Computed values

With PBEsol (partly with r2SCAN force constants) + T-matrix and Boltzmann transport, we obtain for substitutional W on the Si site in 4H-SiC (quasicubic Si position in the 4H lattice, charge q = +1, 1 unpaired e⁻, free-carrier scattering omitted, directional avg.) (remark: the same calculation in r2SCAN missed its lab check on dopants that give free carriers; the defect's scattering is probably a little low; leaves out scattering by the defect's spin or reorientation; rough, as its electronic state depends on the k-points; the force constants are rough; sensitive to a small gap between the defect's levels) a defect concentration giving ΔκL/κL,0 = −10% at 300 K of 5.7e+17 per cm³ and a defect concentration giving ΔκL/κL,0 = −50% at 300 K of 1.3e+19 per cm³.
With r2SCAN + T-matrix and Boltzmann transport, we obtain for a vacancy on O's site in monoclinic ZrO2 in P21/c (fourfold O site, neutral, averaged over directions) (remark: this method missed its lab check; the host's anharmonic force constants fit less well than usual; a lower structure may have been missed; this charge state may not be the stable one) a defect concentration giving ΔκL/κL,0 = −10% at 300 K of 2.5e+20 per cm³.
With PBEsol (partly with r2SCAN force constants) + T-matrix and Boltzmann transport, we obtain for substitutional Ta on the Al site in AlAs (q = +2, no scattering by free electrons or holes) (remark: the same calculation in r2SCAN missed its lab check on dopants that give free carriers; the defect's scattering is probably a little low; from a small supercell, whose images affect the defect strongly) a defect concentration giving ΔκL/κL,0 = −10% at 300 K of 1.6e+18 per cm³ and a defect concentration giving ΔκL/κL,0 = −50% at 300 K of 2.8e+19 per cm³.
With r2SCAN + T-matrix and Boltzmann transport, we obtain for substitutional Mg on the Zn site in ZnTe (electrically neutral) (remark: this method missed its lab check; the change in the bonds probably reaches beyond the atoms calculated) a defect concentration giving ΔκL/κL,0 = −10% at 300 K of 9.9e+19 per cm³.
Calculations on substitutional Zr on the Al site in AlSb (q = +1, no scattering by free electrons or holes) with r2SCAN + T-matrix and Boltzmann transport (remark: this method missed its lab check on dopants that give free carriers; the defect's scattering is probably a little low) yield a defect concentration giving ΔκL/κL,0 = −10% at 300 K of 2.9e+18 per cm³ and a defect concentration giving ΔκL/κL,0 = −50% at 300 K of 4.3e+19 per cm³.
Calculations on substitutional Cu on the B site in cubic BP (q = -2, no scattering by free electrons or holes) with PBEsol (partly with r2SCAN force constants) + T-matrix and Boltzmann transport (remark: the same calculation in r2SCAN missed its lab check on dopants that give free carriers; from a small supercell, whose images affect the defect strongly) yield a defect concentration giving ΔκL/κL,0 = −10% at 300 K of 1.3e+18 per cm³ and a defect concentration giving ΔκL/κL,0 = −50% at 300 K of 3e+19 per cm³.
With r2SCAN + T-matrix and Boltzmann transport, we obtain for interstitial Mg in InAs (q = +2, no scattering by free electrons or holes) (remark: this method missed its lab check on dopants that give free carriers; the defect's scattering is probably a little low; the host's gap nearly or wholly closes in this functional) a defect concentration giving ΔκL/κL,0 = −10% at 300 K of 1.8e+19 per cm³ and a defect concentration giving ΔκL/κL,0 = −50% at 300 K of 3.6e+20 per cm³.
With HSE06 (partly with r2SCAN force constants) + T-matrix and Boltzmann transport, we obtain for substitutional Bi on the In site in cubic In2O3 (In(C2) site, q = +2, without phonon-carrier scattering) (remark: the same calculation in r2SCAN missed its lab check on dopants that give free carriers; the defect's scattering is probably a little low) a defect concentration giving ΔκL/κL,0 = −10% at 300 K of 1.2e+20 per cm³.
Calculations on interstitial W in cubic BAs in F-43m (neutral) with PBEsol (partly with r2SCAN force constants) + T-matrix and Boltzmann transport (remark: the same calculation in r2SCAN missed its lab check; from a small supercell, whose images affect the defect strongly; the force constants are rough) yield a defect concentration giving ΔκL/κL,0 = −10% at 300 K of 2.3e+17 per cm³ and a defect concentration giving ΔκL/κL,0 = −50% at 300 K of 2.3e+18 per cm³.